Simulation summary

Task: estimate the r²SCAN result for tetragonal LaPd<sub>2</sub>SnSb (space group #129).
Answer: mean net atomic charge of La from Bader analysis 1.62 e, mean net atomic charge of Pd from Bader analysis -0.83 e, mean net atomic charge of Sn from Bader analysis 0.11 e and mean net atomic charge of Sb from Bader analysis -0.06 e

Task: estimate the r²SCAN result for tetragonal Ni<sub>4</sub>RuAl<sub>5</sub> (space group #123).
Answer: absorptive part of the interband relative permittivity at 0.5 eV 64, absorptive part of the interband relative permittivity at 0.75 eV 42, absorptive part of the interband relative permittivity at 1 eV 26, absorptive part of the interband relative permittivity at 1.25 eV 16, absorptive part of the interband relative permittivity at 1.5 eV 10 and absorptive part of the interband relative permittivity at 2 eV 10

Q: What does r²SCAN give for GdTaO4 (space group P2/c)?
A: The mean Gd spin magnetic moment including the spin polarization it induces is 7 μ_B.

Task: estimate the HSE06 result for Ba2ThPuS6 (space group P21/c).
Answer: calculated smallest direct gap 2.01 eV

Task: estimate the r²SCAN result for trigonal MgRh<sub>3</sub>Ga<sub>2</sub> (space group #164).
Answer: formation energy from the elements -0.8 eV/atom

Task: estimate the r²SCAN result for orthorhombic Ca<sub>2</sub>Ge<sub>3</sub> (space group #63).
Answer: shortest Ge–Ge bond length 2.49 Å and minimum Ca–Ge interatomic distance 3.03 Å

Task: estimate the r²SCAN result for tetragonal HfNi<sub>6</sub>Al (space group #123).
Answer: magnetisation μ<sub>0M</sub> 0.069 T and spin polarization at the Fermi level -77 %

Q: What does r²SCAN give for cubic Ta<sub>7</sub>Ir (space group #200)?
A: The bare intraband plasma frequency ħω_p is 3.85 eV, the lowest plasmon energy is 22.84 eV, the fraction of incident sunlight absorbed by an opaque specimen is 37 %, the visible transmittance T<sub>vis</sub> at a film thickness of 10 nm is 14 % and the average interband ε₂ between 800 and 2500 nm is 52.